{"compound": "SrCaFe3RuSi4", "space_group": "P4/nmm", "method": "DFT (PBEsol)", "net magnetic moment μ [μ_B/atom]": 0.00}
{"compound": "Mn3AlAs3 (manganese aluminum arsenide)", "space_group": "C222_1, orthorhombic", "method": "r2SCAN+rVV10", "net magnetic moment μ [μ_B/atom]": 0.00}
{"compound": "NaMnO2", "space_group": "C2/c", "method": "r2SCAN meta-GGA", "net magnetic moment μ [μ_B/atom]": 0.00}
{"compound": "ZnGa2HfS6 (zinc gallium hafnium sulfide)", "space_group": "C2/m, monoclinic", "method": "r2SCAN meta-GGA", "net magnetic moment μ [μ_B/atom]": 0.00}
{"compound": "Co2CuGe2 (cobalt copper germanide)", "space_group": "Pmma, orthorhombic", "method": "r2SCAN meta-GGA", "net magnetic moment μ [μ_B/atom]": 0.18}
{"compound": "MgW2O6 (magnesium tungsten oxide)", "space_group": "C2/c, monoclinic", "method": "r2SCAN+U", "net magnetic moment μ [μ_B/atom]": 0.22}
{"compound": "Ru2WO7 (ruthenium tungsten oxide)", "space_group": "Pc, monoclinic", "method": "r2SCAN+rVV10", "net magnetic moment μ [μ_B/atom]": 0.00}
{"compound": "La2MgNiO5 (lanthanum magnesium nickel oxide)", "space_group": "P-6m2, hexagonal", "method": "r2SCAN+U", "net magnetic moment μ [μ_B/atom]": 0.00}
{"compound": "La2V5Sb3 (lanthanum vanadium antimonide)", "space_group": "Amm2, orthorhombic", "method": "r2SCAN+rVV10", "remark": "the magnetic order is undecided", "net magnetic moment μ [μ_B/atom]": 0.05}
{"compound": "Cr5Ge (chromium germanide)", "space_group": "R-3m, rhombohedral", "method": "r2SCAN meta-GGA", "net magnetic moment μ [μ_B/atom]": 0.00}
{"compound": "Cu3NiO4", "space_group": "P-1", "method": "r2SCAN+U", "net magnetic moment μ [μ_B/atom]": 0.01}
{"compound": "Nb4Si", "space_group": "P4/nbm", "method": "DFT (PBEsol)", "net magnetic moment μ [μ_B/atom]": 0.00}